Simulation summary

## tetragonal ThOSe (P4/nmm), H_i
r2SCAN with HSE06 band edges results
(+1/-1) transition level above the valence band: 1.22 eV
(+1/-1) transition level below the conduction band: 0.39 eV

## tetradymite-type Bi2Te2Se (R-3m), V_Bi
hybrid DFT (HSE06) results
(+3/+1) transition level above the valence band: 0.06 eV
(+3/+1) transition level below the conduction band: 0.65 eV
(+1/-3) transition level above the valence band: 0.42 eV
(+1/-3) transition level below the conduction band: 0.28 eV

## cubic Sc2O3, Mo_i
r2SCAN with HSE06 band edges results
remark: further charges may be stable
(+6/+5) transition level above the valence band: 0.94 eV
(+6/+5) transition level below the conduction band: 4.75 eV
(+5/+4) transition level above the valence band: 1.32 eV
(+5/+4) transition level below the conduction band: 4.38 eV
(+4/+3) transition level above the valence band: 1.64 eV
(+4/+3) transition level below the conduction band: 4.06 eV

## monoclinic Zr(PO4)F (C2/c), Al_Zr
r2SCAN with HSE06 band edges results
remark: further charges may be stable
(0/-1) acceptor level above the valence band: 1.83 eV
(0/-1) acceptor level below the conduction band: 4.30 eV

## tetragonal HfSiO4 (I41/amd), N_O–N_O center
DFT (r2SCAN) results
(+2/+1) double donor level above the valence band: 1.22 eV
(+1/0) donor level above the valence band: 1.71 eV
(0/-2) transition level above the valence band: 2.52 eV

## Mg3CdTe4 (P-4m2), Mg vacancy, site 2f at 0.5 0.5 0.25
r2SCAN+rVV10 with HSE06 band edges results
(-1/-2) double acceptor level above the valence band: 1.34 eV
(-1/-2) double acceptor level below the conduction band: 1.43 eV

## BaCaGa4O8 (Imm2), Ca on Ba's site
r2SCAN with HSE06 band edges results
(+1/0) donor level above the valence band: 1.22 eV
(+1/0) donor level below the conduction band: 3.71 eV

## hexagonal perovskite BaNiO3, H_i
r2SCAN with HSE06 band edges results
(+1/0) donor level above the valence band: 2.41 eV
(+1/0) donor level below the conduction band: 0.84 eV
(0/-1) acceptor level above the valence band: 2.42 eV
(0/-1) acceptor level below the conduction band: 0.83 eV

## tetragonal InPS4 (I-4), F_S
hybrid DFT (HSE06) results
(+1/-1) transition level above the valence band: 2.16 eV
(+1/-1) transition level below the conduction band: 1.34 eV

## magnesite (MgCO3), Li_Mg
hybrid DFT (HSE06) results
remark: further charges may be stable
(0/-1) acceptor level above the valence band: 0.80 eV
(0/-1) acceptor level below the conduction band: 6.36 eV

## triclinic KLi4NbO5 (P-1), Ti_Nb
hybrid DFT (HSE06) results
(0/-1) acceptor level above the valence band: 1.29 eV
(0/-1) acceptor level below the conduction band: 4.31 eV

## rhombohedral ScSb3Te6 (R-3m), Zr_Sc
r2SCAN+rVV10 with HSE06 band edges results
remark: further charges may be stable
(+1/0) donor level above the valence band: 0.92 eV
(+1/0) donor level below the conduction band: 0.06 eV

## rhombohedral Ag2Ta4O11 (R-3c), Ta_i
hybrid DFT (HSE06) results
remark: further charges may be stable
(+2/+1) double donor level above the valence band: 3.87 eV
(+2/+1) double donor level below the conduction band: 0.26 eV

## La3YO6 (R-3), O vacancy, site 18f at 0.03 0.21 0.41
hybrid DFT (HSE06) results
remark: further charges may be stable
(+2/+1) double donor level above the valence band: 3.00 eV
(+2/+1) double donor level below the conduction band: 2.39 eV
(+1/0) donor level above the valence band: 4.16 eV
(+1/0) donor level below the conduction band: 1.22 eV

## thortveitite-type Mg2P2O7, V_O, Wyckoff 2c, x = 0, y = 0, z = 0.5
DD-RSH-CAM results
remark: further charges may be stable
(+2/0) transition level above the valence band: 4.87 eV
(+2/0) transition level below the conduction band: 5.25 eV

## orthorhombic Ag2HgSnSe4 (Pmn21), H_i
r2SCAN+rVV10 with HSE06 band edges results
(+1/0) donor level above the valence band: 0.43 eV
(+1/0) donor level below the conduction band: 0.01 eV

## alpha-quartz SiO2, Mg_Si–F_i center
PBE0 results
remark: Mg_Si–F_i(0) can rearrange into a lower defect; Mg_Si–F_i(-1) can rearrange into a lower defect; Mg_Si–F_i can rearrange into a lower defect
(0/-1) acceptor level above the valence band: 2.32 eV

## trigonal ScTiSbO6 (P-31c), Mg_Sc
r2SCAN with HSE06 band edges results
(0/-1) acceptor level above the valence band: 0.90 eV
(0/-1) acceptor level below the conduction band: 3.53 eV

## monoclinic YBS3O12 (C2/c), V_O, Wyckoff position 8f (0.15, 0.15, 0.32)
r2SCAN with HSE06 band edges results
remark: further charges may be stable
(+2/+1) double donor level above the valence band: 1.69 eV
(+2/+1) double donor level below the conduction band: 5.88 eV
(+1/0) donor level above the valence band: 1.70 eV
(+1/0) donor level below the conduction band: 5.87 eV

## Ba2ScSbO6 (Fm-3m), N on O's site
DD-RSH-CAM results
(+1/0) donor level above the valence band: 2.28 eV
(+1/0) donor level below the conduction band: 4.57 eV
(0/-1) acceptor level above the valence band: 3.21 eV
(0/-1) acceptor level below the conduction band: 3.64 eV

## orthorhombic Y2TeSe2 (Immm), Br_Se
r2SCAN+rVV10 with HSE06 band edges results
(+1/0) donor level above the valence band: 2.11 eV
(+1/0) donor level below the conduction band: 0.03 eV

## K4(H2P2O7)2·H2O (C2/c), F on O's site, site 4e at 0 0.5 0.25
DD-RSH-CAM results
(+1/-1) transition level above the valence band: 6.93 eV
(+1/-1) transition level below the conduction band: 3.52 eV

## tetragonal BaTiO3 (P4mm), V_Ba
r2SCAN with HSE06 band edges results
remark: By its imaginary polar vibration the perfect crystal would distort at 0 K, and these numbers are for the undistorted form
(+2/+1) double donor level above the valence band: 0.48 eV
(+2/+1) double donor level below the conduction band: 2.83 eV

## Be2SnGeP4 (I-4), Al on Be's site, site 2c at 0 0.5 0.25
hybrid DFT (HSE06) results
remark: further charges may be stable
(+1/0) donor level above the valence band: 1.59 eV
(+1/0) donor level below the conduction band: 0.04 eV

## hexagonal GaN, V_Ga–H_i center
DFT (r2SCAN) results
(+1/0) donor level above the valence band: 0.08 eV
(0/-1) acceptor level above the valence band: 0.85 eV
(-1/-2) double acceptor level above the valence band: 1.26 eV

## tetragonal ordered CdTe0.5Se0.5 (I-42d), In_Cd
r2SCAN+rVV10 with HSE06 band edges results
(+1/0) donor level above the valence band: 1.45 eV
(+1/0) donor level below the conduction band: 0.01 eV

## tetragonal BaZnPF (P4/nmm), F_P
hybrid DFT (HSE06) results
remark: further charges may be stable
(+2/0) transition level above the valence band: 0.64 eV
(+2/0) transition level below the conduction band: 0.58 eV

## monoclinic BaTi5O11 (P21/c), V_Ba
r2SCAN with HSE06 band edges results
remark: further charges may be stable
(+3/+2) triple donor level above the valence band: 1.00 eV
(+3/+2) triple donor level below the conduction band: 3.28 eV
(+2/-2) transition level above the valence band: 1.29 eV
(+2/-2) transition level below the conduction band: 2.99 eV

## hexagonal La2O3, N_O–Y_La center
DFT (r2SCAN) results
remark: the host may rearrange around N_O–Y_La(+3); the host may rearrange around N_O–Y_La(+2)
(+3/+2) triple donor level above the valence band: 0.99 eV

## double perovskite Ca2ScSbO6, V_Sb
hybrid DFT (HSE06) results
remark: further charges may be stable
(+3/-1) transition level above the valence band: 1.99 eV
(+3/-1) transition level below the conduction band: 3.79 eV
(-1/-5) transition level above the valence band: 2.58 eV
(-1/-5) transition level below the conduction band: 3.21 eV

## trigonal CaMg2Bi2 (P-3m1), Ca_i
r2SCAN+rVV10 with HSE06 band edges results
remark: further charges may be stable
(+2/+1) double donor level above the valence band: 1.10 eV
(+2/+1) double donor level below the conduction band: 0.02 eV
(+1/0) donor level above the valence band: 1.11 eV
(+1/0) donor level below the conduction band: 0.01 eV

## 4H-SiC (P63mc), H_i–H_i center
hybrid DFT (HSE06) results
(+2/0) transition level above the valence band: 0.77 eV
(+2/0) transition level below the conduction band: 2.37 eV
(0/-2) transition level above the valence band: 2.81 eV
(0/-2) transition level below the conduction band: 0.33 eV